Relaxed structures from a DFT study of interstitial Al at the Si core of the basal 30° Shockley partial in SiC (P63mc)

They can include metastable forms and reference structures, such as a clean host or a free molecule. Learned potentials proposed many of the starting structures, and made any amorphous part.

The defect in the dipole's cell (AlC448Si448, charge -1), relaxed in r2SCAN:
897
Lattice="19.1785 -20.1684 -0.681 18.2296 20.1684 0.7312 0 0 12.3107" pbc="T T T"
C 24.364 -2.806 0.006
Si 11.867 0.264 0.038
C 19.032 -2.833 0.139
Si 20.794 -2.197 0.102
C 15.388 -0.33 0.071
C 17.277 -17.957 0.205
Si 20.838 -17.333 0.206
C 20.886 -5.354 0.228
Si 19.096 -4.729 0.214
Si 24.487 -4.699 0.248
Si 15.482 -2.219 0.178
C 15.556 -15.434 0.289
C 20.89 -15.443 0.256
Si 19.115 -14.81 0.266
C 19.142 -12.914 0.292
C 24.503 -12.929 0.322
Si 15.585 -12.29 0.323
Si 20.926 -12.291 0.295
C 15.592 -10.405 0.32
C 20.931 -10.4 0.303
Si 17.368 -9.774 0.298
Si 22.713 -9.764 0.329
C 12.032 -7.894 0.348
C 17.358 -7.881 0.276
C 22.701 -7.863 0.321
Si 15.579 -7.263 0.29
Si 20.914 -7.245 0.278
C 15.556 -5.377 0.259
Si 13.778 -4.757 0.302
C 13.735 -2.863 0.266
Si 10.248 -2.319 0.332
C 13.808 -12.903 0.359
C 10.258 -10.392 0.418
C 26.289 -10.408 0.403
Si 12.037 -9.777 0.369
Si 10.253 -7.287 0.41
Si 26.285 -7.218 0.443
C 10.249 -5.415 0.415
Si 28.074 -9.773 0.474
C 28.073 -7.869 0.515
C 26.286 -5.322 0.456
Si 8.48 -4.786 0.493
C 8.486 -2.908 0.534
C 31.71 -5.367 0.645
Si 29.936 -4.711 0.618
Si 8.669 0.247 0.592
C 3.227 -2.846 0.678
C 30.061 -2.822 0.742
Si 5.002 -2.222 0.656
Si 31.821 -2.195 0.77
C 5.078 -0.328 0.754
Si 3.33 0.312 0.787
Al 27.241 -1.779 0.93
C 31.918 -0.298 0.876
Si 35.433 0.32 0.86
Si 30.169 0.353 0.95
C 3.429 2.202 0.883
Si 7.052 2.787 0.944
C 8.849 2.114 0.991
C 30.22 2.251 1.033
Si 33.742 2.843 0.973
C 7.091 4.684 1.004
Si 5.304 5.338 0.972
Si 28.477 2.934 1.125
C 28.491 4.809 1.148
Si 10.698 5.296 1.127
Si 32.018 5.372 1.067
C 10.692 7.208 1.135
Si 7.113 7.859 1.053
Si 26.715 5.412 1.217
C 26.711 7.295 1.216
Si 12.475 7.848 1.215
Si 28.489 7.9 1.161
C 12.472 9.743 1.232
Si 24.929 10.397 1.219
C 24.931 12.279 1.218
C 25.003 2.253 1.266
Si 12.522 2.785 1.348
Si 23.231 2.863 1.329
C 12.496 4.682 1.258
C 17.863 4.725 1.345
C 23.183 4.753 1.295
Si 16.076 5.348 1.321
Si 21.406 5.371 1.322
C 16.053 7.243 1.285
C 21.385 7.264 1.298
Si 17.829 7.874 1.302
Si 23.157 7.894 1.271
C 17.822 9.763 1.296
C 23.152 9.775 1.259
Si 14.256 10.384 1.275
Si 19.6 10.398 1.292
C 14.27 12.281 1.303
C 19.611 12.291 1.304
Si 12.49 12.913 1.281
Si 17.835 12.913 1.319
Si 23.162 12.907 1.268
C 23.179 14.79 1.303
Si 21.416 15.43 1.345
Si 25.1 0.353 1.354
C 14.336 2.189 1.41
C 19.701 2.217 1.396
Si 17.914 2.837 1.405
C 17.866 14.802 1.357
Si 16.095 15.436 1.367
C 16.153 17.332 1.434
Si 17.936 17.963 1.439
C 18.051 -0.32 1.548
C 23.363 -0.298 1.458
Si 19.801 0.322 1.497
C 18.016 19.859 1.513
C 21.753 -2.818 1.646
Si 23.552 -2.18 1.602
Si 14.445 0.298 1.585
C 19.937 -17.96 1.732
C 16.383 -2.847 1.716
Si 18.138 -2.209 1.663
C 12.657 -0.352 1.684
Si 18.171 -17.33 1.752
C 18.219 -15.44 1.8
Si 16.448 -14.807 1.828
Si 21.794 -14.816 1.804
C 21.819 -12.919 1.832
Si 18.252 -12.292 1.835
C 18.259 -10.403 1.837
Si 20.037 -9.769 1.837
C 14.692 -7.883 1.838
C 20.026 -7.874 1.818
Si 18.244 -7.255 1.807
C 18.217 -5.367 1.764
C 23.586 -5.328 1.803
Si 16.435 -4.74 1.779
Si 21.788 -4.715 1.753
Si 12.821 -2.235 1.797
C 16.472 -12.913 1.853
Si 12.924 -12.279 1.907
Si 23.606 -12.296 1.858
C 12.927 -10.399 1.9
C 23.608 -10.402 1.876
Si 14.701 -9.774 1.861
Si 25.393 -9.768 1.935
Si 12.912 -7.268 1.875
Si 23.601 -7.23 1.863
C 12.89 -5.381 1.857
Si 11.111 -4.76 1.937
C 11.063 -2.833 1.944
Si 9.366 -9.777 1.966
C 9.363 -7.9 1.955
C 25.384 -7.867 1.958
Si 7.591 -7.278 2.017
C 7.6 -5.402 2.042
Si 27.251 -4.732 2.041
Si 28.992 -7.255 2.074
C 29.032 -5.38 2.115
Si 5.842 -4.751 2.107
Si 7.666 -2.26 2.117
Si 32.608 -4.728 2.209
C 5.879 -2.857 2.168
Si 2.356 -2.209 2.229
C 7.828 -0.368 2.196
C 27.473 -2.962 2.333
C 32.689 -2.831 2.304
Si 29.212 -2.186 2.335
Si 34.466 -2.203 2.312
C 2.428 -0.314 2.305
Si 0.676 0.318 2.333
Si 6.028 0.287 2.282
Si 27.683 0.481 2.284
C 34.547 -0.306 2.395
Si 32.785 0.328 2.436
Si 4.347 2.819 2.438
C 29.349 -0.291 2.52
C 6.128 2.174 2.451
C 32.857 2.22 2.512
C 4.396 4.712 2.495
Si 9.781 2.727 2.621
Si 31.101 2.864 2.572
C 9.791 4.644 2.631
C 31.131 4.754 2.614
Si 8.001 5.309 2.567
C 8.009 7.218 2.597
C 27.629 2.332 2.698
Si 29.371 5.41 2.679
C 29.378 7.292 2.691
Si 9.795 7.846 2.666
C 9.793 9.746 2.701
C 25.817 9.776 2.749
Si 25.872 2.901 2.785
C 25.833 4.783 2.77
Si 13.394 5.327 2.8
Si 24.061 5.391 2.818
C 13.377 7.226 2.768
C 18.722 7.253 2.845
C 24.046 7.279 2.805
Si 15.156 7.863 2.815
Si 20.496 7.883 2.837
Si 25.821 7.9 2.761
C 15.15 9.753 2.818
C 20.489 9.769 2.827
Si 11.58 10.379 2.766
Si 16.931 10.391 2.835
Si 22.265 10.401 2.803
C 11.593 12.274 2.803
C 22.272 12.289 2.81
Si 20.501 12.913 2.843
C 26.084 -0.313 2.918
C 11.605 2.135 2.891
C 22.357 2.225 2.884
Si 15.235 2.823 2.936
Si 20.577 2.845 2.918
C 15.189 4.712 2.861
C 20.527 4.735 2.872
Si 18.746 5.359 2.876
C 16.943 12.286 2.854
Si 15.165 12.91 2.852
C 15.202 14.8 2.895
C 20.525 14.8 2.88
Si 18.758 15.434 2.905
C 20.699 -0.312 3.046
Si 22.454 0.328 2.984
C 17.031 2.206 2.952
C 18.808 17.328 2.968
C 15.394 -0.335 3.112
Si 17.139 0.311 3.061
C 19.048 -2.834 3.207
C 24.484 -2.811 3.218
Si 15.479 -2.223 3.239
Si 20.82 -2.2 3.165
C 17.279 -17.956 3.285
Si 20.84 -17.334 3.282
C 20.891 -15.444 3.334
Si 19.115 -14.81 3.343
C 15.556 -5.378 3.331
C 20.892 -5.355 3.299
Si 19.101 -4.73 3.287
C 13.733 -2.868 3.32
Si 11.787 0.254 3.286
C 15.557 -15.433 3.368
C 13.809 -12.902 3.437
C 19.142 -12.915 3.37
C 24.5 -12.927 3.399
Si 15.586 -12.289 3.399
Si 20.926 -12.292 3.372
C 15.592 -10.404 3.395
C 20.931 -10.401 3.38
Si 12.037 -9.776 3.444
Si 17.368 -9.774 3.374
Si 22.714 -9.765 3.406
C 12.033 -7.894 3.425
C 17.357 -7.882 3.35
C 22.703 -7.864 3.396
Si 15.579 -7.264 3.366
Si 20.916 -7.246 3.353
Si 13.777 -4.76 3.373
Si 24.495 -4.712 3.351
Si 26.296 -2.183 3.435
C 10.258 -10.39 3.496
C 26.289 -10.412 3.484
Si 10.253 -7.289 3.478
Si 26.282 -7.243 3.52
C 10.247 -5.417 3.485
C 26.279 -5.361 3.52
Si 28.075 -9.778 3.553
C 28.074 -7.875 3.592
Si 8.477 -4.792 3.581
C 8.473 -2.919 3.645
Si 10.226 -2.317 3.592
C 31.703 -5.366 3.724
Si 29.927 -4.718 3.697
C 3.228 -2.845 3.749
Si 5.004 -2.222 3.726
C 5.088 -0.327 3.798
Si 3.335 0.312 3.845
Si 8.593 0.262 3.841
C 30.051 -2.831 3.853
Si 31.815 -2.191 3.864
Si 35.437 0.321 3.942
C 31.901 -0.293 3.98
Si 30.143 0.37 4.045
C 3.433 2.201 3.957
Si 7.038 2.802 4.029
C 8.813 2.138 4.088
C 30.222 2.256 4.125
Si 33.745 2.845 4.053
C 7.083 4.694 4.083
Si 5.301 5.341 4.051
Si 32.02 5.375 4.146
Si 7.112 7.857 4.131
C 10.215 -0.508 4.155
Si 28.478 2.92 4.211
C 28.492 4.802 4.229
Si 10.7 5.296 4.202
C 10.692 7.208 4.213
Si 28.49 7.903 4.237
C 24.999 2.25 4.341
C 12.502 4.686 4.33
Si 26.719 5.412 4.29
C 26.712 7.295 4.292
Si 12.475 7.848 4.295
Si 23.156 7.895 4.346
C 12.472 9.744 4.314
C 23.152 9.776 4.335
Si 24.929 10.398 4.295
C 24.932 12.281 4.294
Si 23.163 12.908 4.343
Si 25.121 0.352 4.425
Si 12.535 2.795 4.42
Si 23.226 2.86 4.401
C 17.861 4.724 4.422
C 23.183 4.751 4.371
Si 16.074 5.347 4.399
Si 21.406 5.371 4.398
C 16.052 7.243 4.364
C 21.385 7.264 4.375
Si 17.829 7.874 4.379
C 17.822 9.763 4.374
Si 14.255 10.384 4.353
Si 19.6 10.398 4.369
C 14.268 12.282 4.382
C 19.611 12.29 4.382
Si 12.487 12.912 4.357
Si 17.836 12.913 4.398
C 17.867 14.801 4.437
C 23.18 14.791 4.376
Si 16.097 15.436 4.449
Si 21.417 15.43 4.421
C 23.359 -0.296 4.524
C 14.353 2.19 4.481
C 19.694 2.216 4.469
Si 17.909 2.835 4.481
C 16.16 17.331 4.522
Si 17.94 17.963 4.522
C 18.027 -0.32 4.62
Si 14.53 0.297 4.645
Si 19.783 0.32 4.565
C 18.019 19.859 4.595
C 21.724 -2.823 4.726
Si 18.124 -2.21 4.726
Si 23.504 -2.184 4.697
C 12.842 -0.368 4.739
C 19.941 -17.96 4.81
Si 18.174 -17.33 4.83
C 18.212 -5.368 4.836
Si 21.78 -4.722 4.83
C 16.366 -2.844 4.786
C 18.22 -15.439 4.878
Si 16.449 -14.805 4.906
Si 21.791 -14.813 4.883
C 16.472 -12.911 4.931
C 21.817 -12.917 4.91
Si 18.252 -12.291 4.913
Si 23.606 -12.297 4.935
C 18.258 -10.403 4.914
Si 14.707 -9.778 4.938
Si 20.037 -9.771 4.913
C 14.703 -7.895 4.915
C 20.024 -7.876 4.892
Si 18.242 -7.256 4.882
Si 23.596 -7.238 4.944
C 12.924 -5.42 4.934
C 23.576 -5.344 4.886
Si 16.428 -4.739 4.853
Si 12.866 -2.262 4.869
Si 12.926 -12.274 4.984
C 12.929 -10.395 4.977
C 23.608 -10.403 4.954
Si 9.367 -9.772 5.044
Si 25.392 -9.769 5.017
C 9.366 -7.891 5.033
C 25.382 -7.867 5.041
Si 12.929 -7.288 4.952
Si 11.152 -4.839 5.011
C 11.162 -3.01 5.013
Si 7.59 -7.279 5.096
Si 28.968 -7.231 5.15
C 7.592 -5.406 5.123
Si 27.192 -4.672 5.059
C 27.211 -2.75 5.064
C 28.982 -5.331 5.189
Si 5.832 -4.757 5.186
C 5.847 -2.871 5.248
Si 7.603 -2.252 5.199
Si 32.6 -4.726 5.287
Si 2.365 -2.209 5.308
Si 29.049 -2.153 5.319
C 7.616 -0.358 5.297
C 32.679 -2.833 5.386
Si 34.461 -2.202 5.393
C 2.449 -0.314 5.382
Si 0.686 0.317 5.41
Si 5.932 0.303 5.374
C 29.186 -0.26 5.545
C 34.549 -0.305 5.473
Si 32.792 0.332 5.509
C 6.104 2.188 5.532
Si 4.336 2.831 5.519
C 32.859 2.224 5.592
C 4.39 4.719 5.574
Si 8.004 5.309 5.645
Si 9.8 2.74 5.689
Si 31.103 2.871 5.652
C 9.797 4.651 5.708
C 31.134 4.759 5.693
Si 29.376 5.42 5.749
C 8.01 7.219 5.676
Si 9.795 7.847 5.745
C 27.591 2.376 5.76
Si 25.836 2.937 5.849
C 25.824 4.806 5.844
C 13.375 7.225 5.849
C 29.38 7.299 5.766
Si 25.821 7.904 5.836
C 9.791 9.749 5.781
C 25.818 9.78 5.825
Si 11.573 10.389 5.844
C 10.244 -0.517 5.894
C 15.187 4.711 5.942
C 20.523 4.738 5.948
Si 13.392 5.324 5.881
Si 24.052 5.403 5.894
C 18.721 7.255 5.922
C 24.043 7.287 5.882
Si 15.155 7.863 5.893
Si 20.494 7.885 5.913
C 15.148 9.755 5.897
C 20.489 9.771 5.904
Si 16.929 10.392 5.913
Si 22.266 10.402 5.88
C 11.576 12.294 5.88
C 16.941 12.287 5.933
C 22.274 12.291 5.887
Si 15.162 12.912 5.93
Si 20.502 12.914 5.921
C 25.938 -0.269 5.997
Si 22.427 0.34 6.041
C 11.637 2.153 5.951
C 17.029 2.206 6.034
C 22.344 2.235 5.956
Si 15.231 2.822 6.017
Si 20.568 2.85 5.992
Si 18.743 5.361 5.952
C 15.196 14.802 5.973
C 20.528 14.801 5.957
Si 18.761 15.435 5.984
C 18.815 17.33 6.048
C 20.677 -0.31 6.11
Si 27.595 0.554 6.119
Si 20.766 -2.201 6.222
C 15.385 -0.331 6.222
Si 11.867 0.264 6.193
Si 17.134 0.311 6.156
C 19.011 -2.837 6.27
C 24.401 -2.801 6.291
Si 15.478 -2.22 6.327
C 17.28 -17.955 6.362
Si 20.839 -17.333 6.362
C 15.558 -15.431 6.445
C 20.89 -15.443 6.412
Si 19.115 -14.81 6.422
C 19.142 -12.915 6.448
Si 20.925 -12.292 6.45
C 17.358 -7.881 6.429
Si 15.579 -7.263 6.443
Si 20.911 -7.25 6.428
C 15.555 -5.377 6.411
C 20.88 -5.362 6.371
Si 19.09 -4.732 6.36
Si 24.463 -4.702 6.429
C 13.732 -2.864 6.418
Si 26.179 -2.117 6.415
C 13.809 -12.898 6.514
C 24.503 -12.928 6.477
Si 15.586 -12.288 6.478
C 15.593 -10.403 6.475
C 20.929 -10.402 6.458
Si 12.037 -9.775 6.524
Si 17.368 -9.774 6.453
Si 22.711 -9.768 6.483
C 12.033 -7.892 6.504
C 22.696 -7.872 6.472
Si 13.777 -4.757 6.455
Si 10.248 -2.319 6.487
C 10.258 -10.389 6.573
C 26.289 -10.407 6.563
Si 28.072 -9.767 6.631
Si 10.254 -7.287 6.566
Si 26.281 -7.209 6.591
C 10.249 -5.415 6.57
C 26.273 -5.299 6.583
Si 8.48 -4.786 6.648
C 28.066 -7.856 6.67
C 8.487 -2.907 6.69
Si 8.669 0.247 6.747
C 31.677 -5.348 6.798
Si 29.892 -4.692 6.764
C 3.229 -2.846 6.834
Si 5.004 -2.222 6.812
C 29.93 -2.796 6.869
Si 31.759 -2.192 6.913
C 5.079 -0.328 6.91
Si 3.332 0.312 6.943
C 31.887 -0.295 7.03
Si 35.437 0.322 7.018
C 3.43 2.202 7.039
Si 30.141 0.344 7.099
C 8.849 2.113 7.147
Si 7.052 2.787 7.099
Si 33.747 2.847 7.13
Si 5.305 5.338 7.128
C 30.204 2.247 7.188
C 7.092 4.684 7.16
Si 32.022 5.38 7.223
Si 7.113 7.86 7.211
Si 28.478 2.974 7.28
C 28.493 4.832 7.302
Si 10.698 5.296 7.284
C 10.691 7.21 7.293
Si 28.491 7.905 7.315
C 24.967 2.303 7.404
C 12.496 4.682 7.414
C 23.171 4.77 7.448
Si 26.713 5.426 7.368
C 16.053 7.244 7.441
C 26.71 7.303 7.369
Si 12.474 7.853 7.372
Si 23.154 7.898 7.425
C 12.467 9.752 7.39
C 23.151 9.778 7.413
Si 14.251 10.39 7.431
Si 19.6 10.399 7.446
Si 24.929 10.398 7.374
C 24.932 12.28 7.373
Si 12.474 12.925 7.435
Si 23.163 12.907 7.423
Si 25.008 0.423 7.482
C 19.695 2.219 7.548
Si 12.523 2.785 7.504
Si 23.201 2.888 7.476
C 17.861 4.727 7.499
Si 16.075 5.349 7.476
Si 21.397 5.38 7.476
C 21.381 7.27 7.453
Si 17.828 7.876 7.457
C 17.822 9.764 7.451
C 14.258 12.29 7.459
C 19.61 12.291 7.459
Si 17.835 12.914 7.475
C 17.865 14.802 7.514
C 23.18 14.79 7.459
Si 16.095 15.437 7.525
Si 21.417 15.43 7.501
C 23.29 -0.285 7.597
Si 19.785 0.323 7.643
C 14.338 2.188 7.565
Si 17.91 2.838 7.558
C 16.159 17.331 7.597
Si 17.94 17.963 7.599
Si 23.37 -2.185 7.718
C 18.04 -0.322 7.697
Si 14.447 0.297 7.74
C 18.019 19.859 7.67
C 21.628 -2.827 7.773
Si 18.121 -2.211 7.805
C 12.659 -0.352 7.839
C 19.938 -17.959 7.888
Si 18.172 -17.328 7.908
C 18.213 -5.367 7.915
Si 16.431 -4.741 7.931
Si 21.756 -4.722 7.9
C 16.371 -2.848 7.865
C 18.22 -15.439 7.956
Si 16.449 -14.805 7.984
Si 21.795 -14.815 7.96
C 16.473 -12.912 8.009
C 21.82 -12.917 7.988
Si 18.252 -12.291 7.991
Si 23.608 -12.293 8.013
C 18.258 -10.403 7.992
C 23.61 -10.397 8.031
Si 14.702 -9.772 8.016
Si 20.036 -9.771 7.992
C 14.693 -7.881 7.993
C 20.023 -7.876 7.971
Si 12.912 -7.267 8.03
Si 18.242 -7.255 7.96
Si 23.588 -7.24 8.016
C 12.891 -5.38 8.012
C 23.556 -5.356 7.953
Si 12.823 -2.235 7.952
Si 12.926 -12.274 8.062
C 12.928 -10.396 8.055
Si 9.366 -9.776 8.122
Si 25.395 -9.755 8.093
C 9.364 -7.899 8.11
C 25.385 -7.841 8.116
Si 11.112 -4.76 8.092
C 11.064 -2.833 8.1
C 27.148 -2.69 8.098
Si 7.592 -7.278 8.172
Si 28.96 -7.212 8.23
C 7.6 -5.402 8.198
Si 27.167 -4.628 8.15
C 28.964 -5.305 8.268
Si 5.842 -4.751 8.263
C 5.88 -2.857 8.324
Si 7.667 -2.26 8.273
Si 32.59 -4.722 8.359
C 32.652 -2.826 8.437
Si 2.358 -2.209 8.385
Si 29.023 -2.143 8.419
C 7.829 -0.368 8.351
Si 6.029 0.287 8.438
Si 34.447 -2.201 8.457
C 2.43 -0.314 8.461
C 34.538 -0.305 8.544
Si 0.677 0.319 8.488
Si 27.609 0.561 8.468
Si 32.777 0.33 8.583
C 6.129 2.174 8.607
Si 4.347 2.82 8.594
C 29.254 -0.275 8.651
C 32.853 2.223 8.663
Si 31.097 2.869 8.722
C 4.397 4.712 8.651
Si 8.002 5.31 8.723
C 27.602 2.38 8.832
Si 9.781 2.727 8.776
C 9.792 4.644 8.786
C 31.131 4.759 8.763
Si 29.374 5.421 8.836
C 8.01 7.22 8.754
C 29.379 7.3 8.846
Si 9.794 7.851 8.822
Si 25.837 2.942 8.926
C 25.825 4.81 8.92
C 13.377 7.229 8.923
Si 25.82 7.904 8.917
C 9.788 9.756 8.858
C 25.817 9.778 8.904
Si 11.57 10.396 8.922
C 25.937 -0.122 8.999
C 11.606 2.134 9.047
C 22.339 2.244 9.037
C 15.189 4.712 9.016
C 20.519 4.742 9.027
Si 13.394 5.328 8.955
Si 18.741 5.363 9.031
Si 24.05 5.406 8.973
C 18.719 7.256 9
C 24.042 7.289 8.96
Si 15.155 7.865 8.97
Si 20.492 7.888 8.992
C 15.148 9.757 8.972
C 20.488 9.772 8.982
Si 16.929 10.394 8.99
Si 22.265 10.402 8.959
C 11.569 12.304 8.959
C 16.939 12.29 9.009
C 22.273 12.29 8.965
Si 15.159 12.915 9.006
Si 20.501 12.914 8.998
C 15.189 14.806 9.046
C 20.526 14.8 9.035
Si 22.41 0.348 9.129
C 17.033 2.206 9.109
Si 15.236 2.823 9.092
Si 20.564 2.853 9.073
Si 18.759 15.435 9.061
C 18.811 17.328 9.124
C 24.2 -2.82 9.236
Si 25.873 -1.966 9.232
C 20.667 -0.308 9.198
Si 17.141 0.31 9.218
Si 20.749 -2.198 9.306
C 15.396 -0.335 9.269
C 17.277 -17.956 9.438
Si 20.84 -17.333 9.438
Si 19.087 -4.731 9.442
C 19.002 -2.836 9.358
Si 15.481 -2.223 9.397
Si 11.789 0.254 9.442
C 15.556 -15.433 9.522
C 20.891 -15.442 9.49
Si 19.115 -14.81 9.499
C 19.142 -12.915 9.525
Si 20.926 -12.291 9.527
C 20.93 -10.401 9.536
Si 17.368 -9.773 9.53
C 17.359 -7.88 9.507
Si 15.58 -7.262 9.522
Si 20.911 -7.249 9.508
C 15.557 -5.377 9.488
C 20.877 -5.358 9.453
Si 13.778 -4.759 9.529
Si 24.436 -4.692 9.485
C 13.735 -2.868 9.477
C 13.808 -12.902 9.591
C 24.501 -12.924 9.555
Si 15.586 -12.289 9.554
C 15.592 -10.404 9.55
C 26.289 -10.403 9.638
Si 12.037 -9.776 9.6
Si 22.711 -9.766 9.562
C 12.033 -7.893 9.581
C 22.696 -7.87 9.552
Si 10.254 -7.288 9.634
C 10.248 -5.417 9.641
C 10.258 -10.39 9.652
Si 28.07 -9.76 9.708
C 28.064 -7.846 9.75
Si 26.281 -7.18 9.675
C 26.272 -5.245 9.684
Si 8.477 -4.792 9.737
Si 10.227 -2.317 9.748
Si 29.902 -4.697 9.845
C 8.475 -2.919 9.801
C 31.685 -5.354 9.874
C 3.229 -2.845 9.905
C 29.961 -2.807 9.935
Si 5.005 -2.222 9.881
Si 31.768 -2.187 9.983
C 5.088 -0.327 9.954
Si 3.335 0.312 10
Si 8.594 0.262 9.997
C 31.885 -0.291 10.11
Si 35.434 0.321 10.092
C 3.433 2.202 10.113
Si 30.129 0.37 10.179
C 8.813 2.138 10.243
Si 7.038 2.803 10.184
Si 33.743 2.845 10.205
C 7.083 4.694 10.239
Si 5.301 5.344 10.206
C 10.216 -0.508 10.31
C 30.211 2.259 10.259
Si 32.019 5.375 10.299
Si 7.113 7.862 10.287
Si 28.469 2.928 10.361
C 28.489 4.808 10.379
Si 10.7 5.297 10.357
Si 26.715 5.416 10.45
C 10.692 7.21 10.367
C 26.71 7.297 10.448
Si 12.475 7.852 10.447
Si 28.489 7.904 10.394
Si 25.055 0.461 10.546
C 24.969 2.323 10.484
C 12.502 4.686 10.485
C 23.171 4.772 10.526
C 16.052 7.243 10.518
C 21.381 7.271 10.531
Si 17.828 7.876 10.535
Si 23.154 7.898 10.504
C 12.469 9.75 10.465
C 17.821 9.764 10.529
C 23.152 9.778 10.491
Si 14.253 10.389 10.507
Si 19.6 10.399 10.525
Si 24.929 10.399 10.452
C 14.261 12.288 10.535
C 19.61 12.291 10.537
C 24.932 12.281 10.45
Si 12.478 12.923 10.513
Si 23.163 12.908 10.499
C 23.18 14.791 10.532
C 14.354 2.19 10.638
C 19.697 2.218 10.631
Si 12.536 2.795 10.575
Si 17.91 2.836 10.639
Si 23.204 2.891 10.556
C 17.861 4.725 10.579
Si 16.074 5.347 10.555
Si 21.398 5.382 10.554
Si 17.834 12.914 10.552
C 17.864 14.803 10.59
Si 16.093 15.437 10.599
Si 21.417 15.43 10.576
C 23.323 -0.279 10.662
Si 19.785 0.322 10.733
C 16.152 17.332 10.665
Si 17.935 17.963 10.672
C 18.016 19.859 10.747
Si 23.352 -2.179 10.779
C 18.029 -0.319 10.785
Si 14.532 0.297 10.803
C 21.63 -2.827 10.866
Si 18.125 -2.209 10.896
C 12.844 -0.368 10.896
C 19.94 -17.96 10.965
Si 18.172 -17.331 10.984
C 18.219 -15.44 11.033
Si 21.791 -14.811 11.038
Si 18.242 -7.254 11.041
C 18.213 -5.364 10.998
C 23.561 -5.342 11.033
Si 16.429 -4.738 11.013
Si 21.759 -4.723 10.985
C 16.368 -2.843 10.951
Si 12.869 -2.262 11.027
Si 16.447 -14.807 11.061
C 16.472 -12.912 11.087
C 21.819 -12.914 11.066
Si 12.924 -12.278 11.14
Si 18.252 -12.291 11.068
Si 23.607 -12.293 11.092
C 12.928 -10.398 11.133
C 18.258 -10.403 11.07
C 23.61 -10.397 11.11
Si 14.706 -9.779 11.094
Si 20.037 -9.769 11.07
C 14.704 -7.895 11.071
C 20.024 -7.873 11.052
Si 12.929 -7.288 11.108
Si 23.59 -7.233 11.093
C 12.925 -5.42 11.09
Si 9.367 -9.773 11.2
Si 25.395 -9.756 11.167
C 9.366 -7.892 11.189
C 25.384 -7.844 11.189
Si 11.152 -4.839 11.166
C 11.164 -3.01 11.17
Si 7.59 -7.28 11.252
Si 28.981 -7.233 11.311
C 7.592 -5.406 11.278
Si 5.832 -4.757 11.341
Si 27.25 -4.655 11.305
C 29.016 -5.348 11.354
Si 32.6 -4.726 11.436
C 5.847 -2.871 11.403
Si 7.603 -2.252 11.355
Si 25.837 -2.018 11.445
C 32.667 -2.829 11.51
Si 2.363 -2.209 11.462
Si 34.454 -2.202 11.532
Si 29.145 -2.144 11.531
C 7.617 -0.358 11.452
C 2.447 -0.314 11.536
Si 5.932 0.303 11.529
C 27.45 -2.846 11.579
C 34.545 -0.306 11.619
Si 0.683 0.317 11.564
C 29.254 -0.248 11.69
Si 32.787 0.329 11.655
C 6.104 2.188 11.687
C 32.855 2.221 11.739
Si 4.336 2.832 11.674
C 4.39 4.72 11.729
Si 9.8 2.74 11.843
Si 31.099 2.865 11.799
C 31.13 4.755 11.842
Si 8.004 5.311 11.799
C 8.01 7.22 11.83
C 27.595 2.357 11.891
C 9.797 4.651 11.863
Si 29.371 5.412 11.907
C 29.378 7.293 11.922
Si 9.795 7.849 11.898
C 9.791 9.753 11.932
C 10.244 -0.517 12.05
Si 25.849 2.926 12.008
C 25.824 4.8 12.006
Si 13.392 5.324 12.036
C 13.376 7.225 12.001
C 24.043 7.286 12.038
Si 15.155 7.863 12.047
Si 25.821 7.902 11.995
C 15.149 9.754 12.049
C 25.818 9.779 11.982
Si 11.576 10.387 11.999
Si 22.266 10.402 12.037
C 11.584 12.287 12.037
C 22.273 12.291 12.043
C 25.936 -0.217 12.059
C 11.637 2.153 12.106
C 22.356 2.235 12.12
C 15.188 4.711 12.097
C 20.525 4.738 12.105
Si 18.745 5.361 12.109
Si 24.054 5.401 12.053
C 18.721 7.255 12.078
Si 20.494 7.886 12.071
C 20.489 9.771 12.06
Si 16.93 10.392 12.067
C 16.941 12.288 12.086
Si 15.163 12.912 12.084
Si 20.502 12.914 12.076
C 15.196 14.803 12.123
C 20.527 14.801 12.112
Si 18.759 15.435 12.137
Si 22.452 0.339 12.214
C 17.03 2.206 12.192
Si 15.232 2.822 12.173
Si 20.575 2.848 12.154
C 18.811 17.33 12.199
C 20.698 -0.308 12.282
Si 17.138 0.312 12.318
Si 27.647 0.515 12.299
